bare Rh(111), surface Rh atom (bonded to 9 Rh, and to C of the adsorbate; level with the adsorbate-free surface's top heavy atom; one of 3 alike) beside the adsorbed product of the step InMe3 → InMe2* + Me*, coverage 1.01 per nm² / r2SCAN+rVV10 (remark: the product may have lower forms) / minimum Rh–Rh bond length: 2.65 angstrom / longest Rh–Rh bond: 2.71 angstrom / substrate–adsorbate bond distance d(Rh–C): 2.27 angstrom